Computed values

Within PBEsol, Hf3ZrIn3(0001) surface (space group P63/m) (7.5 Å thick layer) is found to have an electron work function of 4.27 eV. Within HSE06, a (110) film of ScHfZn2 (thickness: approx. 9 Å) is found to have an electron work function of 4.06 eV. Within TM, SrNiCu2(11-20) surface (space group R-3m) (6.2 Å thick layer) is found to have an electron work function of 3.55 eV. The (100) surface of Ca6AuAg (space group I4/mmm) (10.4 Å film) was studied in PBEsol, where its electron work function equals 2.87 eV. Within PBEsol, a F_O center (site 2 of 2) in a sheet of CoSb2O3Br2 (sublattice concentration 1/12) (remark: not the ground state; doubtful) is found to have an electron work function of 4.00 eV. Ta4Ru3Al(110) surface (space group P4/mmm) (8.5 Å thick layer) was studied in r2SCAN, where its electron work function equals 4.46 eV. The (010) surface of Y6RuRh5 (space group Cmmm) (21.5 Å film) was studied in PBEsol, where its electron work function equals 3.66 eV. Within HSE06, Nb2Au(100) surface (space group P4/nmm) (5.0 Å thick layer) is found to have an electron work function of 3.76 eV. AlSb(010) surface (space group Cm) (6.4 Å thick layer) was studied in HISS, where its electron work function equals 4.14 eV. In the lab, AlSb (zincblende, F-43m) shows a work function of 4.86 eV. Within r2SCAN+SOC, the (10-10) surface of Sc2Ir3Zn (space group P-3m1) (11.5 Å film) is found to have an electron work function of 3.81 eV. Within LDA, the (110) surface of AgZn2Ga (space group P4/mmm) (7.2 Å film) is found to have an electron work function of 4.63 eV. The (10-11) surface of Ti2In2N (space group R-3m) (10.8 Å film) was studied in PBEsol, where its electron work function equals 3.54 eV.